DFT results

Task: estimate the HSE result for a substitutional vanadium dopant in Si (charge 0, spin 1/2, about D2d symmetry, nucleus: V with 4 Si at 2.45 to 2.46 Å, part of the defect and with the most spin) (remark: transition-metal guests' couplings missed their lab check; the ground state is unsure; sensitive to the k-mesh; the orbital term is left out, and may be large).
Answer: principal ⁵¹V hyperfine value (smallest in size) 38.6 MHz, principal ⁵¹V hyperfine value (middle in size) 38.6 MHz, principal ⁵¹V hyperfine value (largest in size) -178 MHz and core-polarization part of the isotropic ⁵¹V hyperfine coupling -424 MHz